First-principles data

Ag$_2$Ba$_2$AsSb (space group Amm2) | r2SCAN | lattice constant a: 9.160 Å | b lattice parameter: 4.752 Å | c-axis length: 8.230 Å | crystallographic density D$_x$: 6.370 g/cm^3 | nearest-neighbor distance averaged over all atoms: 3.002 Å | mean nearest-neighbour (NN) distance of barium for a coordination number of 12: 3.574 Å
Ga$_7$P$_4$As$_2$Sb (space group R3m), substitutional Mg on the Ga site ($\mathrm{Mg_{Ga}}$) (site 3 of 7), 1 in every 21 substituted | r2SCAN | lattice constant a: 3.959 Å | c-axis length: 68.80 Å | mean distance between the dopant and its 4 nearest neighbours: 2.564 Å | relative change in volume per atom: 0.644 %